Formula; Case; Method; Remark; Result
clean Cu(111); reaction Mo(C6H6)2 → C12H11Mo* + H* (by C-H scission), 0.88 nm² cell; rev-vdW-DF2//r2SCAN+rVV10; "not checked against measurements; a structure isn't fully relaxed"; reaction energy (from the separated reactants to the adsorbed products, with the surface annealed) -0.81 eV
0.25 ML O(hcp)/Ru(0001) in the (2×2) phase; "reaction HfCl4 → HfCl3* + Cl* at a full inhibitor layer of butanethiol (bound by BuSH → C4H9S* + ½ H2; 5.7 per nm²), 1.76 nm² cell"; r2SCAN+rVV10; "not checked against measurements; the inhibitors move aside, over an unknown barrier"; reaction energy (from the separated reactants to the adsorbed products) 1.02 eV
a-HfO2 with an OH site density of 6.7 sites/nm²; "reaction MoO2Cl2 → MoO2Cl* + Cl* at a full inhibitor layer of 3-hexyne (bound by hexyne + H* → C6H11*; 2.5 per nm²), less one molecule per cell,, 1.19 nm² cell"; HSE06-D3(BJ)//r2SCAN+rVV10; "not checked against measurements; in the adsorbed product the ligand only bridges to the surface; one patch of a glass that a learned potential made"; reaction energy (from the separated reactants to the adsorbed products) -1.72 eV
bare TiN(100); "reaction [C2H5S2]* + Ru(tmm)(CO)3 → [C2H5S2]Ru(tmm)(CO)2* + CO (Ru(tmm)(CO)3 = tricarbonyl(trimethylenemethane)ruthenium) at a full inhibitor layer of 1,2-ethanedithiol (bound by ethanedithiol → C2H5S2* + ½ H2; 3.4 per nm²), 1.78 nm² cell"; optB88-vdW//r2SCAN+rVV10; "not checked against measurements; the reference layer relaxed to a lower form"; "reaction energy (from the separated reactants to the adsorbed products) 0.35 eV; reaction energy (from the separated reactants to the separated products) 0.48 eV"